With r2SCAN+rVV10//rev-vdW-DF2, we obtain for an adlayer of N(CH3)2 on Mo(110) (1.12 nm² cell) a mean formation energy per adsorbate (0.9 per nm², against CH4(g), NH3(g) and H2(g)) of 0.66 eV, a mean formation energy per adsorbate (1.8 per nm², against CH4(g), NH3(g) and H2(g)) of 0.67 eV, a mean formation energy per adsorbate (2.7 per nm², against CH4(g), NH3(g) and H2(g)) of 0.70 eV, a mean formation energy per adsorbate (3.6 per nm², against CH4(g), NH3(g) and H2(g)) of 0.70 eV, a mean formation energy per adsorbate (4.5 per nm², against CH4(g), NH3(g) and H2(g)) of 0.91 eV and a mean formation energy per adsorbate (5.3 per nm², against CH4(g), NH3(g) and H2(g)) of 1.04 eV.